DFT results

Zn3Mg3S5Se (P1, no. 1) by hybrid DFT (HSE06) → energy of mixing ΔE_mix (reference states: Zn6S5Se and Mg6S5Se, both in space group R3) 6.584 meV per atom